{"formula": "Sn replacing Ga, plus added H, near the interface of an amorphous HfO2 layer on amorphous InGaZnO4", "case": "1.2 Å from interface 1 on the amorphous InGaZnO4 side", "xc": "TASK", "remark": "one site in one model; shallow levels aren't counted; includes a wider rearrangement of the stack", "charge state stable throughout the band gap of amorphous InGaZnO4 [e]": 2}
{"formula": "an O vacancy with added H and F near the interface of amorphous SiO2 on amorphous InGaZnO4", "case": "3.3 Å into the amorphous InGaZnO4 from interface 1", "xc": "HISS", "remark": "one site in one model; shallow levels aren't counted", "charge state stable throughout the band gap of amorphous InGaZnO4 [e]": 2}